DFT results

With PBEsol, we obtain for Cs₂SrSnGeSe₄ in Cm, no. 8 an energy of mixing from Cs2SrSn2Se4 and Cs2SrGe2Se4 in the C2/m structure of -3.901 meV/atom.